Calculated properties

| Formula | Space group | System | Theory | Remark | E_vac − EF [eV] | experimental value |
|---|---|---|---|---|---|---|
| ScHfSn | P4/nmm, no. 129 | (1 0 0) slab, film 6.3 angstroms in thickness | r²SCAN+SOC | - | 3.67 | - |
| Sc3SeS2 | Immm, no. 71 | (1 0 0) slab, film 7.4 angstroms in thickness | HSE06 | - | 3.02 | - |
| Sc5CoAg4 | P4/mmm | (110) surface, 6.9 Å film | PBEsol | - | 3.56 | - |
| B2 iron monosilicide | - | (1 1 0) slab, film 5.8 angstroms in thickness | r²SCAN+rVV10 | - | 5.00 | - |
| BaPt2In | P6_3/mmc, no. 194 | (10-10) slab, film 4.0 angstroms in thickness | HSE06 | - | 2.51 | - |
| CaY3 | P-6m2 | (11-20) surface, 7.2 Å film | HSE06 | - | 2.84 | - |
| MoPtPd | - | film with its surfaces parallel to the (110) planes, around 11 Å in thickness, indices relative to the ordered structure's axes, outermost Pd exchanged for Ni | SG4 | - | 5.00 | - |
| TiTaMoAl | P4mm, no. 99 | (1 1 0) slab, film 9.2 angstroms in thickness | r2SCAN | - | 4.86 | - |
| BaSr4Ca | P4/mmm, no. 123 | (1 1 0) slab, film 13.3 angstroms in thickness | HSE06 | doubtful: the cells may differ in a second way, such as a distortion that only some of them made, so their differences needn't come from the stated change | 2.54 | - |
| SrPdNiGa5 | Imm2, no. 44 | (0 1 0) slab, film 14.2 angstroms in thickness | PBEsol | - | 3.98 | - |
| LiCu2Si | Fm-3m | (110) surface, 6.0 Å film | optB88-vdW | - | 4.23 | - |
| Fe3Ge | Fm-3m, no. 225 | (1 1 0) slab, film 8.0 angstroms in thickness | r2SCAN | - | 4.64 | - |
| WCo2Ni | I4/mmm, no. 139 | (1 0 0) slab, film 9.0 angstroms in thickness | HSE06 | - | 4.67 | - |
| Hf4Fe | - | film with its surfaces parallel to the (100) planes, ~12 Å thick, outermost Hf replaced by Zr | r2SCAN | - | 3.54 | - |
| Sr3In4Ge2 | C2/m | (010) surface, 9.2 Å film | WC | - | 3.35 | - |
| La6Sn3O2 | I4/mmm | (101) surface, 4.8 Å film | BEEF-vdW | - | 2.64 | - |
| RuSn2 | I4/mcm | (100) surface, 6.4 Å film | HSE06 | - | 3.92 | - |
| Hf2Ge | I4/mcm, no. 140 | (1 0 1) slab, film 8.2 angstroms in thickness | HSE06 | - | 3.56 | - |
| Ta3Nb4Mn | P4/mmm, no. 123 | (1 1 0) slab, film 6.8 angstroms in thickness | r2SCAN | doubtful: the cells may be in different spin or electronic states, so their differences needn't come from the stated change | 4.60 | - |
| CaRh2Si2 | I4/mmm, no. 139 | (1 0 0) slab, film 8.1 angstroms in thickness | rVV10 | - | 4.34 | - |
| Cr4Al | I4/m, no. 87 | (1 1 0) slab, film 18.1 angstroms in thickness | HSE06 | - | 3.96 | - |
| aluminum (Al) | - | film with its surfaces parallel to the (0001) planes, ~14 Å thick, outermost Al replaced by Ag | PBEsol+SOC | - | 4.66 | - |
| CoWP2 | P6_3/mmc, no. 194 | (11-20) slab, film 6.5 angstroms in thickness | r2SCAN | - | 5.09 | - |
| CaRu4Sn6 | I-42m, no. 121 | (0 0 1) slab, film 14.7 angstroms in thickness | r2SCAN | - | 4.66 | - |
| ZrOsAs | P-62m, no. 189 | (10-10) slab, film 17.0 angstroms in thickness | r2SCAN | - | 3.76 | - |
| RhPt2Al3 | - | film with its surfaces parallel to the (110) planes, ~8 Å thick, outermost Al replaced by Ti | HSE06 | - | 4.45 | - |
| YRh2GaSi | P4/nmm, no. 129 | (1 0 0) slab, film 4.1 angstroms in thickness | PBEsol | - | 4.19 | - |
| Ca4YIn5 | P4/mmm | (110) surface, 5.4 Å film | HSE06 | - | 3.27 | - |
| SrIr2Ge2 | I4/mmm, no. 139 | (1 0 0) slab, film 6.3 angstroms in thickness | r²SCAN+SOC | - | 3.91 | - |
| VMoC | P3m1, no. 156 | (11-20) slab, film 5.9 angstroms in thickness | optB88-vdW | - | 3.87 | - |
| Sc2Sb | - | film with its surfaces parallel to the (101) planes, ~7 Å thick, outermost Sc replaced by Lu | r2SCAN | - | 3.32 | - |
| GaSb | R-3m | (10-11) surface, 11.1 Å film | LDA | - | 4.64 | GaSb (zincblende, F-43m): work function = 4.76 eV |